Simulation summary

Calculations on neutral V_C in PtSc₃C [Imma] (30 atoms/cell) with DFT-HSE06 yield a near-Fermi-level density of states (DOS, window half-width ≈ 0.4 eV) of 0.604 states/eV per atom. With DFT-r2SCAN, we obtain for a GaNiPdTi(110) slab [F-43m] (slab thickness = 4.2 Å) a near-Fermi-level density of states (DOS, window half-width ≈ 0.2 eV) of 0.940 states/eV per atom. Calculations on Hf₂Cu₂GeSiBiSb [I2₁2₁2₁] with MS-PBEl (remark: doubtful: it includes the strain energy of another functional's geometry) yield a formation energy referenced to the P-4m2 phases of Hf₂Cu₂GeSiSb₂ and Hf₂Cu₂GeSiBi₂ of 4.149 meV/atom. With PBEsol+DMFT, we obtain for neutral v_Pt (site 2 of 5) in NiPt₁₄V [P4/mmm] (32 atoms/cell) a largest persistent d-electron local moment in the paramagnet of 0.545 μB and a largest instantaneous d-shell magnetic moment of 1.948 μB. Calculations on a NbVO₄(001) slab [P2/c] (slab thickness = 10.0 Å) with v2-sregTM yield a calculated band-gap energy of 0.35 eV. With DFT (LDA), we obtain for Al substituting for Co in Sc4IrCo2 [R-3m] (1 in 8) (remark: doubtful: it includes the strain energy of another functional's geometry) a substitution energy of -0.10 eV. Calculations on FePd2Cu [I4/mmm] with DFT-HSE06 (remark: doubtful: it includes the strain energy of another functional's geometry) yield a formation energy of -0.33 eV per atom. With DFT-PBEsol, we obtain for In₈Sr [I4/mmm] a near-Fermi-level density of states (DOS, window half-width ≈ 0.2 eV) of 0.451 states/eV per atom, an arithmetic mean of the Voigt and Reuss shear moduli of 13.13 GPa, a VRH Young's modulus of 35.54 GPa, a C11 of 74.97 GPa, a C12 of 19.76 GPa and a C13 of 30.39 GPa.